{"compound": "AlIn3", "space_group": "#194", "method": "r2SCAN meta-GGA", "remark": "doubtful: the cell and its end members may not have kept one structure", "mixing energy relative to Al and In in the P63/mmc structure [meV atom⁻¹]": 134.7}